WC gives the (110) face of InCuRhZr [F-43m, No. 216] (11.3 Å slab) (remark: doubtful: it includes the strain energy of another functional's geometry) a surface energy of 1.7 J/m2.
MACE-MPA-0 (machine-learned potential) predicts that the (100) face of CoMgB [P4/nmm, No. 129] (10.5 Å slab) has a surface energy of 1.7 J/m2.
HSE gives the (001) face of PbBa₄At₄ [C2/m, No. 12] (10.6 Å slab) a surface energy of 0.1 J/m2.
r²SCAN+SOC predicts that the (100) face of Sn₇Y₃ [Cmmm, No. 65] (8.7 Å slab) (remark: doubtful: it includes the strain energy of another functional's geometry) has a surface energy of 0.7 J/m2.
SevenNet-0 (machine-learned potential) predicts that the (010) face of LaSbP₂ [Cm, No. 8] (7.9 Å slab) (remark: doubtful: the cells may differ in a second way, such as a distortion that only some of them made, so their differences needn't come from the stated change) has a surface energy of 0.7 J/m2.
r²SCAN+D3(BJ)-ATM predicts that the (001) face of RuMo₅Nb₆ [Immm, No. 71] (13.5 Å slab) has a surface energy of 3.1 J/m2.
GGA-PBEsol gives the (010) surface of BaPt2GeBi [P21/m] (4.7 Å film) a surface energy of 0.7 J/m2.
PET-MAD-S 1.6 (machine-learned potential) gives the (100) face of CdBaAsF [P4/nmm, No. 129] (8.8 Å slab) a surface energy of 0.7 J/m2.
EAM (force field) predicts that the (100) face of Cu₇Ag₂ [C2/m, No. 12] (15.6 Å slab) has a surface energy of 1.2 J/m2.
r²SCAN gives the (10-10) face of Au₄Y₂Mg₃ [P-3m1, No. 164] (8.2 Å slab) (remark: doubtful: the cells may differ in a second way, such as a distortion that only some of them made, so their differences needn't come from the stated change) a surface energy of 1.1 J/m2.
GGA-PBEsol gives the (110) face of Pd₈W [I4/mmm, No. 139] (5.8 Å slab) a surface energy of 1.8 J/m2.
DFT-LDA predicts that the (11-20) face of PdBaGe₂ [R-3m, No. 166] (12.8 Å slab) (remark: doubtful: it includes the strain energy of another functional's geometry) has a surface energy of 0.9 J/m2.
r²SCAN gives the (101) face of ThAsS [P4/nmm, No. 129] (7.2 Å slab) a surface energy of 0.9 J/m2.
GGA-PBEsol predicts that the (0001) face of AuPt₂ [P-3m1, No. 164] (20.9 Å slab) has a surface energy of 1.7 J/m2.
GGA-PBEsol predicts that the (11-20) surface of W4C3 [R-3m] (7.5 Å film) has a surface energy of 2.8 J/m2.
HSE predicts that the (100) face of Ir₂NbTiY [I-4m2, No. 119] (4.3 Å slab) (remark: doubtful: it includes the strain energy of another functional's geometry) has a surface energy of 2.0 J/m2.
r²SCAN gives the (001) surface of CoPd2 [I4/mmm] (16.6 Å film) a surface energy of 1.4 J/m2.
PET-OMat-S (machine-learned potential) predicts that the (11-20) face of Al₃NiCo₃ [R3m, No. 160] (5.3 Å slab) has a surface energy of 1.7 J/m2.
r²SCAN gives the (11-20) face of SnNb₄C₂S [P-6m2, No. 187] (6.5 Å slab) a surface energy of 2.1 J/m2.
PET-MAD-S 1.6 (machine-learned potential) gives the (001) surface of ScGaAl [Pnma] (7.9 Å film) a surface energy of 1.4 J/m2.
HSE predicts that the (11-20) face of ZnLaSi [P6₃/mmc, No. 194] (8.3 Å slab) (remark: doubtful: it includes the strain energy of another functional's geometry) has a surface energy of 1.3 J/m2.
PET-OMat-S (machine-learned potential) predicts that the (11-20) face of BiPbCsCl₆ [P312, No. 149] (14.6 Å slab) has a surface energy of 0.1 J/m2.
r²SCAN+SOC predicts that the (010) face of WTiB₂ [Pmc2₁, No. 26] (9.0 Å slab) has a surface energy of 4.1 J/m2.
HSE predicts that the (010) surface of TiTaW2 [Imm2] (9.0 Å film) (remark: doubtful: it includes the strain energy of another functional's geometry) has a surface energy of 2.9 J/m2.
GGA-PBEsol predicts that the (110) face of Co₅MnTi₄ [P4/mmm, No. 123] (6.2 Å slab) has a surface energy of 2.2 J/m2.
GGA-PBEsol gives the (100) surface of Ta2WTiC4 [I-4m2] (6.6 Å film) a surface energy of 1.8 J/m2.
r²SCAN predicts that the (001) surface of Sr5Sn2 [C2/c] (8.4 Å film) has a surface energy of 0.6 J/m2.
r²SCAN+SOC gives the (110) face of Sn₄Au₅Cu [I4, No. 79] (5.9 Å slab) (remark: doubtful: it includes the strain energy of another functional's geometry) a surface energy of 0.5 J/m2.
r²SCAN+SOC gives the (110) face of ordered Hf₀.₂Zr₀.₈C [I4/mmm, No. 139] (4.7 Å slab) (remark: doubtful: it includes the strain energy of another functional's geometry) a surface energy of 1.8 J/m2.
r²SCAN predicts that the (101) surface of CaCo2Sn2 [I4/mmm] (3.9 Å film) has a surface energy of 0.9 J/m2.
TM gives the (11-20) surface of KGeO6I [P312] (5.0 Å film) (remark: doubtful: it includes the strain energy of another functional's geometry) a surface energy of 0.9 J/m2.
HISS predicts that the (010) face of MoTa₂Zr₂C₅ [Imm2, No. 44] (9.0 Å slab) (remark: doubtful: it includes the strain energy of another functional's geometry) has a surface energy of 1.6 J/m2.